| Compound | Symmetry | Functional | Result |
|---|---|---|---|
| NiP3O9 | Pbcm | r2SCAN+U | energy above hull (E_hull) 56 meV per atom; density ρ 2.65 g/cm³ |
| Lu2ReC2 | Pnma, orthorhombic | r²SCAN | unscreened plasma frequency 2.84 eV; vF,rms 3.85 ×10⁵ m/s; ρ0λ product 25.0 ×10⁻¹⁶ Ω m²; minimum plasma energy ħω_p 2.48 eV; highest plasma frequency ωp in any direction 3.17 eV; ρλ product along the best axis 20.5 ×10⁻¹⁶ Ω m² |